First-principles data

CuAg5 (#65)
functional: EAM (force field)
shear modulus (Hill average): 35.41 GPa
Young's modulus (Hill average): 96.31 GPa
Poisson's ratio (Hill average): 0.360
longitudinal speed of sound in a polycrystal: 3.985 km/s
transverse speed of sound in a polycrystal: 1.864 km/s
elastic Debye temperature: 246.1 K